Calculated properties

Task: estimate the DD-r²SCAN result for substitutional carbon on the oxygen site (C(O)) in monoclinic HfO2 (space group P21/c, No. 14) (on the O site with 3 Hf neighbours at a mean 2.08 Å, net spin 0 μB at charge +4 and 1 μB at charge +3, in a metastable form at charge +3) (remark: it has rearranged away from the named sites; such barriers missed their lab check, and real ones can be far lower).
Answer: Marcus capture barrier (electron capture at charge +4) 0.62 eV

Q: What does DD-r²SCAN give for the gold-hydrogen pair (Au(Si)–H(i)) in c-Si (net spin 1 μB at charge +1 and 2 μB at charge 0) (remark: the spin is unsure; such barriers missed their lab check, and real ones can be far lower)?
A: The Marcus capture barrier (electron capture at charge +1) is 2.37 eV and the Marcus capture barrier (hole capture at charge 0) is 0.04 eV.

Q: What does DD-r²SCAN give for oxygen in an interstitial position (O(i)) in beta-Si3N4 (net spin 0 μB at charge 0 and 1 μB at charge -1) (remark: a lower electronic state was found; one charge is never the lowest (negative U); the carrier changes its orbital on the way; such barriers missed their lab check, and real ones can be far lower)?
A: The Marcus capture barrier (electron capture at charge 0) is 0.02 eV, the classical capture barrier from the configuration-coordinate curves (hole capture at charge -1) is 0.00 eV and the Marcus capture barrier (hole capture at charge -1) is 0.02 eV.

Q: What does DD-r²SCAN give for interstitial Rh in 4H-SiC (space group P63mc) (net spin 1 μB at charge +2 and 2 μB at charge +1) (remark: the spin is unsure; the carrier changes its orbital on the way; such barriers missed their lab check, and real ones can be far lower)?
A: The Marcus capture barrier (electron capture at charge +2) is 2.01 eV and the Marcus capture barrier (hole capture at charge +1) is 0.31 eV.

Task: estimate the r2SCAN meta-GGA result for substitutional gold on the gallium site (Au(Ga)) in wurtzite GaN (space group P63mc, No. 186) (net spin 3 μB at charge +1 and 2 μB at charge 0) (remark: such barriers missed their lab check, and real ones can be far lower).
Answer: Marcus capture barrier (electron capture at charge +1) 1.44 eV and Marcus capture barrier (hole capture at charge 0) 0.00 eV

Task: estimate the HSE06 hybrid DFT result for substitutional rhenium on the silicon site (Re(Si)) in quartz (SiO2) (space group P3221, No. 154) (net spin 2 μB at charge +1 and 1 μB at charge 0) (remark: such barriers missed their lab check, and real ones can be far lower).
Answer: Marcus capture barrier (electron capture at charge +1) 1.15 eV, classical capture barrier from the configuration-coordinate curves (hole capture at charge 0) 1.95 eV and Marcus capture barrier (hole capture at charge 0) 1.05 eV